Calculated properties

Within LDA, the magnesium mercury telluride MgHg$_2$Te$_3$ (Cmc2$_1$, orthorhombic) (remark: doubtful: it includes the strain energy of another functional's geometry) is found to have an energy of formation of -0.35 eV per atom. Within r2SCAN+rVV10, ZrMo$_3$C$_2$N$_2$ (C2/m, monoclinic) is found to have a density of states within about 0.4 eV of the Fermi level of 0.283 states/eV per atom. Within r2SCAN, the neutral H interstitial in Ge$_9$C (Cm, monoclinic) (simulation box of 30 atoms) is found to have a largest shift of a host atom of 0.566 Å. Within HISS, a (110) slab of rubidium bismuth bromide RbBi$_2$Br$_7$ (P$\bar{1}$, triclinic) (12.7-Å-thick slab) is found to have an electron affinity of 3.03 eV. The (100) surface of InAl4PSb4 (I-4) (9.6 Å film) was studied in HSE06, where its calculated smallest direct gap equals 1.011 eV. Within PET-OMAD-S (machine-learned potential), Cu4AlGa2BS8 (C2) is found to have a bulk modulus of 90 GPa. Rb$_2$PdCl$_3$I (Amm2, orthorhombic) was studied in PBEsol (remark: without LO-TO splitting), where its top optical phonon equals 327 cm⁻¹. Within PBEsol+DMFT, a Nb dopant on a vanadium site (13-fold site) in vanadium phosphide V$_2$P (Pnma, orthorhombic) (12.5% Nb-doped) is found to have a largest lasting moment of a d shell in the paramagnet of 0.282 μB and a largest instantaneous moment of a d shell of 1.883 μB. Within HSE06, a (100) slab of Fe$_4$Pt$_2$Pd$_2$Ni intermetallic (C2/m, monoclinic) (16.1-Å-thick slab) is found to have a density of states within about 0.2 eV of the Fermi level of 0.362 states/eV per atom, a spin polarisation near the Fermi level of -37.91 % and a largest spin moment on one atom of 3.553 μB. Neutral antisite Mg on the Sb sublattice in magnesium antimonide Mg$_7$Sb (P$\bar{6}$m2, hexagonal) (in the magnesium-rich limit, using a cell of 48 atoms) was studied in r2SCAN+D3(BJ) (remark: doubtful: it includes the strain energy of another functional's geometry), where its defect formation energy equals 0.19 eV. Within HSE06, a (101) film of PtIn2 (about 11 Å thick, with Al for the outermost In) is found to have a work function of 4.45 eV. A Co dopant on a Cr site in alpha-TiCr$_2$ (25% Co-doped) was studied in PBEsol, where its density of states within about 0.4 eV of the Fermi level equals 1.146 states/eV per atom. Within RS-DDH, the yttrium scandium indium nitride Y$_2$Sc$_3$InN$_6$ (C2, monoclinic) is found to have a calculated widest gap near the Fermi level of 1.620 eV and a calculated gap between filled and empty levels of 1.620 eV. A neutral Bi vacancy defect in Sc$_6$PtBi$_2$ intermetallic (P31m, trigonal) (simulation box of 27 atoms) was studied in r2SCAN, where its density of states within about 0.4 eV of the Fermi level equals 1.123 states/eV per atom. A neutral Si vacancy defect (site 1 of 3) in calcium cobalt platinum silicide Ca$_2$CoPt$_3$Si$_4$ (P$\bar{4}$m2, tetragonal) (simulation box of 30 atoms) was studied in PBEsol+DMFT, where its largest lasting moment of a d shell in the paramagnet equals 0.428 μB and its largest instantaneous moment of a d shell equals 1.423 μB. A neutral Fe vacancy defect (site 3 of 4) in Fe$_7$Co intermetallic (R$\bar{3}$m, rhombohedral) (simulation box of 32 atoms) was studied in r2SCAN, where its mean outward shift of the defect site's first shell of neighbours equals -0.109 Å and its largest shift of a host atom equals 0.117 Å. A (010) slab of scandium rhodium selenide Sc$_7$Rh$_2$Se$_2$ (Imm2, orthorhombic) (21.0-Å-thick slab) was studied in r2SCAN+SOC, where its density of states within about 0.2 eV of the Fermi level equals 0.799 states/eV per atom. A (11$\bar{2}$0) slab of CoNiCu$_4$ intermetallic (P3m1, trigonal) (5.0-Å-thick slab) was studied in HSE06, where its work function equals 4.28 eV. A N dopant on an O site (next to 1 Fe) in potassium sodium iron oxide K$_2$NaFeO$_3$ (Cmme, orthorhombic) (on 1 of 12 sublattice sites) was studied in r2SCAN, where its net spin moment of the cell equals 1 μB and its largest spin moment on one atom equals 3.662 μB. Within r2SCAN+D3(BJ)-ATM+SOC, an Al dopant on a Si site (9-fold site) in zirconium silicide Zr$_5$Si$_3$ (Fmmm, orthorhombic) (on 1 of 12 sublattice sites) is found to have a substitution energy of 1.46 eV. Within PBEsol, V3Mo4 (R-3) is found to have a density of states within about 0.4 eV of the Fermi level of 0.724 states/eV per atom. CaPd$_2$Au$_{10}$ intermetallic (P$\bar{1}$, triclinic) was studied in r2SCAN, where its density of states within about 0.4 eV of the Fermi level equals 0.320 states/eV per atom. Within EAM (force field), CoPd2Ni4 (R3m) (remark: without LO-TO splitting) is found to have a top optical phonon of 298 cm⁻¹. Within r2SCAN, a B dopant on a C site in zirconium gold carbide Zr$_2$AuC (P6$_3$/mmc, hexagonal) (on 1 of 8 sublattice sites) is found to have a substitution energy of 0.94 eV. Within GW (G₀W₀@r2SCAN), an Au dopant on a Mg site (site 2 of 2) in magnesium sulfide MgS (Pmmn, orthorhombic) (on 1 of 24 sublattice sites) is found to have a calculated widest gap near the Fermi level of 2.107 eV and a calculated gap between filled and empty levels of 1.945 eV. Within PBEsol, a (001) slab of titanium vanadium germanide TiVGe (I4/mmm, tetragonal) (20.8-Å-thick slab) is found to have a work function of 3.56 eV. Sn$_3$Ge$_3$Se$_2$S$_2$Te$_2$ (Cm, monoclinic) was studied in PBEsol, where its density equals 5.932 g/cm³, its mean distance to the nearest neighbour equals 2.707 Å, its lattice constant a equals 17.85 Å, its lattice constant b equals 4.084 Å, its lattice constant c equals 8.252 Å and its β of the conventional cell equals 102.0 °. Within HSE06, a F dopant on an O site in lanthanum titanium oxide LaTiO$_3$ (R$\bar{3}$c, rhombohedral) (on 1 of 18 sublattice sites) is found to have a density of states within about 0.4 eV of the Fermi level of 0.249 states/eV per atom. Within r2SCAN+D3(BJ)-ATM, Ag$_6$Cu intermetallic (R$\bar{3}$, rhombohedral) is found to have a density of states within about 0.4 eV of the Fermi level of 0.261 states/eV per atom. The neutral Ar interstitial in RbFeO$_6$I (P312, trigonal) (simulation box of 27 atoms) was studied in r2SCAN, where its net spin moment of the cell equals 6 μB and its largest spin moment on one atom equals 1.720 μB. Within PBEsol, a neutral Se vacancy defect (next to 6 Ca) in calcium lanthanum selenide Ca$_4$LaSe$_5$ (I4/mmm, tetragonal) (simulation box of 30 atoms) is found to have a density of states within about 0.4 eV of the Fermi level of 0.268 states/eV per atom. GaAl$_2$N$_2$P (Cm, monoclinic) was studied in PET-OMAD-S (machine-learned potential), where its shear modulus (Hill average) equals 60.92 GPa, its Young's modulus (Hill average) equals 158.2 GPa, its Poisson's ratio (Hill average) equals 0.299, its Vickers hardness (empirical estimate) equals 9.198 GPa, its longitudinal speed of sound in a polycrystal equals 7.570 km/s and its transverse speed of sound in a polycrystal equals 4.054 km/s.